o-hafnia (Pca2₁, #29), Ti-on-Hf substitution next to a Si-on-Hf substitution, q = -3, S = 3/2, approximately C1 symmetry
functional: r²SCAN on HSE06 geometries
remark: a state with opposed spins is lower; the ground state is unsure; the electron may be partly the host's own
summed spin population Σρ(Hf): 0.18 electrons
summed spin population Σρ(O): 0.61 electrons
summed spin population Σρ(Si): 0.61 electrons
summed spin population Σρ(Ti): 1.60 electrons

HZO (HfZrO₄) (Pc, #7), Rh-on-Hf substitution, polar orthorhombic structure, Hf and Zr in alternate (001) atomic planes, charge +1, spin quantum number 1, close to C1 point symmetry
functional: PBEsol on HSE06 geometries
summed spin population Σρ(Hf): 0.01 electrons
summed spin population Σρ(O): 0.99 electrons
summed spin population Σρ(Rh): 0.98 electrons
summed spin population Σρ(Zr): 0.02 electrons